Cu5Ag3 (P4/mmm) was studied in r2SCAN meta-GGA, where its Cu-3d N(EF) per eV per Cu atom equals 0.097 and its Ag-4d N(EF) per eV per Ag atom equals 0.042.

LaZn3Ti4O12 (Im-3) was studied in r²SCAN+U, where its La-5d N(EF) per eV per La atom equals 0.018, its La-4f N(EF) per eV per La atom equals 0.046, its Zn-3d N(EF) per eV per Zn atom equals 0.001, its Ti-3d N(EF) per eV per Ti atom equals 0.59 and its O-2p N(EF) per eV per O atom equals 0.027.

Within r2SCAN meta-GGA, Cu2BSe3 (Cmc21) is found to have a Cu-3d N(EF) per eV per Cu atom of 0.66, a B-2p N(EF) per eV per B atom of 0.060 and a Se-4p N(EF) per eV per Se atom of 0.71.

Within r²SCAN+rVV10, TiBiS2 (P3m1) is found to have a Bi-6s N(EF) per eV per Bi atom of 0.028, a Bi-6p N(EF) per eV per Bi atom of 0.65, a Ti-3d N(EF) per eV per Ti atom of 1.46 and a S-3p N(EF) per eV per S atom of 0.13.

Zn5Ag3Ca2 (P-4m2) was studied in r2SCAN meta-GGA, where its Ca-3d N(EF) per eV per Ca atom equals 0.54, its Ag-4d N(EF) per eV per Ag atom equals 0.031 and its Zn-3d N(EF) per eV per Zn atom equals 0.006.

Ti6Ni16Si7 (Fm-3m) was studied in r2SCAN meta-GGA, where its Ti-3d N(EF) per eV per Ti atom equals 0.87, its Ni-3d N(EF) per eV per Ni atom equals 0.50 and its Si-3p N(EF) per eV per Si atom equals 0.28.

Ti5SiB2 (I4/mcm) was studied in r2SCAN meta-GGA, where its Ti-3d N(EF) per eV per Ti atom equals 0.94, its Si-3p N(EF) per eV per Si atom equals 0.066 and its B-2p N(EF) per eV per B atom equals 0.11.

Ca2Pt6As (C2/m) was studied in r2SCAN meta-GGA, where its Ca-3d N(EF) per eV per Ca atom equals 0.15, its Pt-5d N(EF) per eV per Pt atom equals 0.41, its As-4s N(EF) per eV per As atom equals 0.12 and its As-4p N(EF) per eV per As atom equals 0.35.

Nb3Ti3B4 (Amm2) was studied in r2SCAN meta-GGA, where its Ti-3d N(EF) per eV per Ti atom equals 1.34, its Nb-4d N(EF) per eV per Nb atom equals 0.82 and its B-2p N(EF) per eV per B atom equals 0.16.

Within r2SCAN meta-GGA, Ni2YSi2 (I4/mmm) is found to have an Y-4d N(EF) per eV per Y atom of 0.65, a Ni-3d N(EF) per eV per Ni atom of 0.70 and a Si-3p N(EF) per eV per Si atom of 0.32.

Within r2SCAN meta-GGA, Cu2SrSb2 (P4/nmm) is found to have a Sr-4d N(EF) per eV per Sr atom of 0.17, a Cu-3d N(EF) per eV per Cu atom of 0.13, a Sb-5s N(EF) per eV per Sb atom of 0.032 and a Sb-5p N(EF) per eV per Sb atom of 0.42.

Np3MnNa4Se8 (R-3m) was studied in r²SCAN+rVV10, where its Mn-3d N(EF) per eV per Mn atom equals 0.008, its Np-6d N(EF) per eV per Np atom equals 0.070, its Np-5f N(EF) per eV per Np atom equals 0.67 and its Se-4p N(EF) per eV per Se atom equals 0.060.

Sn4PtY (Cmcm) was studied in r2SCAN meta-GGA, where its Y-4d N(EF) per eV per Y atom equals 0.58, its Pt-5d N(EF) per eV per Pt atom equals 0.23, its Sn-5s N(EF) per eV per Sn atom equals 0.093 and its Sn-5p N(EF) per eV per Sn atom equals 0.33.

Within r2SCAN meta-GGA, Hf2Zn2In (Cmmm) is found to have a Hf-5d N(EF) per eV per Hf atom of 0.72, a Zn-3d N(EF) per eV per Zn atom of 0.016, an In-5s N(EF) per eV per In atom of 0.010 and an In-5p N(EF) per eV per In atom of 0.18.

Within r2SCAN meta-GGA, MgHfRhCu (F-43m) is found to have a Hf-5d N(EF) per eV per Hf atom of 0.98, a Rh-4d N(EF) per eV per Rh atom of 0.52 and a Cu-3d N(EF) per eV per Cu atom of 0.14.

Al5GaV6 (Immm) was studied in r2SCAN meta-GGA, where its V-3d N(EF) per eV per V atom equals 0.50, its Ga-4s N(EF) per eV per Ga atom equals 0.022, its Ga-4p N(EF) per eV per Ga atom equals 0.10 and its Al-3p N(EF) per eV per Al atom equals 0.11.